Calculated properties

Sr2ZnS3 [Pnma], V(Sr), site 4c at 0.24 0.25 0.96, in the growth that favours it most | r2SCAN with HSE06 band edges (remark: further charges may be stable) | formation energy in the +4 charge state with the Fermi level at the valence band maximum: 0.93 eV | formation energy in the +2 charge state with the Fermi level at the valence band maximum: 0.58 eV | formation energy in the +1 charge state with the Fermi level at the valence band maximum: 1.91 eV | formation energy in the 0 charge state with the Fermi level at the valence band maximum: 1.90 eV | formation energy in the -2 charge state with the Fermi level at the valence band maximum: 3.94 eV
GaAlN2 [Pmc21], Fe(Ga), in the growth that favours it most | r2SCAN with HSE06 band edges | defect formation enthalpy with the Fermi energy at midgap: 1.39 eV
Sb2S3 [C2/m], interstitial S | HSE06 (remark: further charges may be stable) | (2+/0) level relative to the valence band maximum: 0.71 eV | (2+/0) level's depth below the conduction band minimum: 1.05 eV | (0/2-) level relative to the valence band maximum: 0.81 eV | (0/2-) level's depth below the conduction band minimum: 0.96 eV
wurtzite GaN [P63mc], Li on Ga's site next to Zn on Ga's site | HSE06 (remark: the host may rearrange around Li_Ga–Zn_Ga(0)) | complex binding energy ((Li(Ga)-Zn(Ga)) (q = 0) formed from Li(Ga) (q = 0) + Zn(Ga) (q = 0), positive means attraction): 0.96 eV
Al5C3N [P63mc], neutral V(N), N-rich | r²SCAN | unrelaxed defect formation energy: 5.68 eV | change in total magnetization: 1 μ_B
MgCd2S3 [Imm2], N(S), site 2b at 0 0.5 0.27 | r2SCAN with HSE06 band edges (remark: further charges may be stable) | unpaired-electron count n_unp at a net charge of +3: 2 | unpaired-electron count n_unp at a net charge of +2: 1 | unpaired-electron count n_unp at a net charge of 0: 1 | unpaired-electron count n_unp at a net charge of -1: 0.00
Tl3BS3 [P21/m], self-localized electron | r²SCAN (remark: no self-trapped carrier was found) | polaron binding energy: 0.00 eV
corundum (Al2O3), (Ca(Al) + Ca(Al)) complex | HSE06 (remark: shallow levels aren't counted) | lower limit of the stable charge-state range: -2 e
CaAl2O4 [P21/m], Mg(Al), site 2e at 0.35 0.25 0.87, in the growth that favours it most | r2SCAN with HSE06 band edges (remark: further charges may be stable) | defect formation enthalpy with the Fermi energy at midgap: -0.46 eV
MgIn2N2(10-11) [R-3m], top layer In, then N, from the bulk band edges | HSE06 | ionization energy: 4.5 eV
ScCoSi(101) [Pnma], top layer ScSi, then Sc | r²SCAN | local moment on the cobalt atoms nearest the surface: 0.80 μ_B
c-BAs, (V(As) + V(B)) complex | r²SCAN (remark: v_As–v_B(-2) can rearrange into a lower defect; v_As–v_B can rearrange into a lower defect; v_As(-1) can rearrange into a lower defect) | complex binding energy ((V(As)-V(B)) (q = -2) formed from V(As) (q = -1) + V(B) (q = -1), positive means attraction): 2.28 eV
LaZn2Al(001) [Cmcm], top layer Zn, then LaAl | r²SCAN | specific surface energy: 1.2 J/m2
orthorhombic MnCoSi [Pnma], (001) surface, ending in Mn over Si | r²SCAN | specific surface energy: 2.3 J/m2
YNi4As2 [P42/mnm], dilute Sn impurity | r²SCAN (remark: it replaces As; with a chemical potential of -0.96 eV for the replaced atom) | heat of solution with respect to the pure elemental solute: 0.56 eV
Y3BiO7 [P-1] | r²SCAN | energy above the ground-state hull: 0.0 meV/atom | cohesion energy: 6.14 eV per atom | mass per unit volume: 6.41 g cm⁻³ | formation energy per atom including spin-orbit coupling: -2.955 eV per atom
BaAg2GaSn [Imm2], (011) surface, ending in Ag over Ag and Ga and, on the other side, ending in Ba over Sn | r²SCAN | γ_avg: 0.77 J/m2 | average of the principal surface stresses (mean of both faces, tension positive): 0.0 N/m
tetragonal perovskite BaTiO3, Cr(i) | DD-RSH-CAM (remark: By its imaginary polar vibration the perfect crystal would distort at 0 K, and these numbers are for the undistorted form) | photoluminescence linewidth at 300 K for recombination of a conduction-band electron with the defect in charge state +3: 0.74 eV
HfNi2Pt(111) [P4/mmm], top layer HfNi2Pt, then HfNi2Pt | r²SCAN | outward displacement of the outermost Hf atoms relative to the slab centre: -0.03 Å | outward displacement of the outermost Pt atoms relative to the slab centre: -0.01 Å | outward displacement of the outermost Ni atoms relative to the slab centre: -0.09 Å
CuTiSn2S5 [Cmc21], (010) surface, ending in Sn over S, S, TiS and Sn | r2SCAN+rVV10 | outward displacement of the outermost Sn atoms relative to the slab centre: -0.11 Å
Ag2TeS3(010) [Cc], top layer S, then Ag, from the bulk band edges | r²SCAN | ionization energy: 6.1 eV
YV6Sn6(0001) [P6/mmm], top layer half a plane of Sn, then Sn | r²SCAN | mean in-plane tensile surface stress: 2.9 N/m
ZrGeO4(101) [I41/amd], top layer Zr, then 2 O, from the bulk band edges | HSE06 | ionization energy: 7.5 eV
Na2In(001) [C2221], top layer Na, then Na, Na and In and, on the other side, top layer Na, then Na and In | r²SCAN | γ_avg: 0.39 J/m2 | average of the principal surface stresses (mean of both faces, tension positive): 0.4 N/m
P-phase Cu2MoS4, Nb(Mo) | r2SCAN+rVV10 with HSE06 band edges | (0/1-) level relative to the valence band maximum: 0.76 eV | (0/1-) level's depth below the conduction band minimum: 1.07 eV
NdPdSn [Pnma] | r²SCAN (remark: 4f levels left out) | calculated band gap E_g: 0.0 eV
CaAg2SiSe4 [I222], P(Si), in the growth that favours it most | r2SCAN+rVV10 with HSE06 band edges | defect formation enthalpy with the Fermi energy at midgap: 0.97 eV
Ca3Al2P4 [C2/c], Al(P), site 8f at 0.11 0.33 0.48 | DD-RSH-CAM (remark: further charges may be stable) | (1+/0) level relative to the valence band maximum: 0.72 eV | (1+/0) level's depth below the conduction band minimum: 1.40 eV | (0/1-) level relative to the valence band maximum: 1.08 eV | (0/1-) level's depth below the conduction band minimum: 1.04 eV | (1-/2-) level relative to the valence band maximum: 1.61 eV | (1-/2-) level's depth below the conduction band minimum: 0.51 eV
Ga2GeSe [I-42d], Fe on Ga's site | r2SCAN with HSE06 band edges (remark: further charges may be stable) | unpaired-electron count n_unp at a net charge of 0: 5 | unpaired-electron count n_unp at a net charge of -1: 4
ScSbTe3 [Pnma], Sb(Sc), in the growth that favours it most | r2SCAN+rVV10 with HSE06 band edges (remark: further charges may be stable) | defect formation enthalpy with the Fermi energy at midgap: 0.09 eV
Zr3GeO8 [I-42m], Al on Zr's site, site 4d at 0 0.5 0.25 | HSE06 (remark: further charges may be stable) | (3+/2+) level relative to the valence band maximum: 0.68 eV | (3+/2+) level's depth below the conduction band minimum: 5.04 eV | (2+/1-) level relative to the valence band maximum: 1.06 eV | (2+/1-) level's depth below the conduction band minimum: 4.66 eV
Zn2SiO4-III [Pnma], neutral V(Si), Si-rich | r²SCAN | E_f: 13.6 eV